First-principles data

| Crystal | Symmetry | System | Theory | Remark | Result |
|---|---|---|---|---|---|
| Sc4Ga4Ti7GeNb4Sb4O48 | No. 8 | gap: HSE06, wavelength: 193, period: 100, width: 30, height: 150 | an index that was given by hand | with an index that was given by hand | wire-grid polarizer transmittance at 193 nm 28 %; film n at 193 nm 2.21; optical constant k of the film at 193 nm 1.17 |
| Sr2GaNbO6 | No. 87 | gap: HSE06, wavelength: 193, period: 100, width: 30, height: 150 | an index that was given by hand | with an index that was given by hand | wire-grid polarizer transmittance at 193 nm 28 %; film n at 193 nm 2.21; optical constant k of the film at 193 nm 1.16 |
| SiSe2 | I-42d | gap: HSE06, wavelength: 193, period: 100, width: 30, height: 150 | an index that was given by hand | with an index that was given by hand | wire-grid polarizer transmittance at 193 nm 28 %; film n at 193 nm 2.22; optical constant k of the film at 193 nm 1.17 |
| K8Ba4Y4Se11SI3Br | No. 11 | gap: HSE06, wavelength: 193, period: 100, width: 30, height: 150 | Meep, on r2SCAN with the gap of HSE06 | - | wire-grid polarizer transmittance at 193 nm 28 % |
| Cs4PrDy2BiSeS7 | No. 8 | - | Meep, on r2SCAN with the gap of HSE06 | - | wire-grid polarizer transmittance at 193 nm 28 % |